First-principles data

Within PBEsol, a (001) slab of monoclinic Ge1 Si1 Ti1 (P2/c) (4.3 Å film) is found to have a workfunction of 4.0 eV.
A (111) slab of cubic Co3 Mo1 (Pm-3m) (6.1 Å film) was studied in PBEsol, where its workfunction equals 5.2 eV.